According to PBEsol, monoclinic ordered Mg0.5Hg0.5S [Cm] has a calculated energy band gap of 1.3 eV.
At the LDA level, monoclinic Ta4CuAgAl6 [C2/m] shows a DOS within ~0.4 eV of EF of 0.432 states/eV per atom.